First-principles data

Calculations on neutral interstitial silver in Y₄Ag in I4/m (25-atom cell, Ag-rich) with DFT-r2SCAN yield a formation energy of 0.67 eV. Calculations on a neutral oxygen monovacancy in Ba₃SeO₆ in R3̄ (30-atom cell, from the pure elements) with DFT-r2SCAN yield a formation energy of 3.09 eV. Calculations on a neutral platinum monovacancy (site 1 of 2) in Ta₂TiPt₂Se₁₀ in P1 (30-atom cell, from the pure elements) with r²SCAN+rVV10 (remark: doubtful: it includes the strain energy of another functional's geometry) yield a formation energy of 2.45 eV. With N12, we obtain for a neutral antimony-on-boron antisite (site 2 of 2) in InGa₂B₂Sb₅ in Cm (30-atom cell, from the pure elements) (remark: doubtful: it includes the strain energy of another functional's geometry) a formation energy of -0.56 eV. Calculations on a neutral niobium-on-iridium antisite in Nb₈Ir in Fmmm (36-atom cell, Nb-rich) with DFT-r2SCAN yield a formation energy of -0.18 eV. Calculations on the neutral boron interstitial in Hf₅Sn₃ in P6₃/mcm (32-atom cell, Hf-rich) with r²SCAN+rVV10 yield a formation energy of -2.29 eV. Calculations on a neutral La vacancy in LaIr3Ni2 in P6/mmm (36-atom cell, from the pure elements) with DFT-r2SCAN yield a formation energy of 6.48 eV. Calculations on a neutral Mo vacancy (next to 12 Fe, 3 Mo and 1 Sc) in ScMo3Fe8 in P3m1 (36-atom cell, from the pure elements) with PET-OMat-S (machine-learned potential) yield a formation energy of 2.81 eV.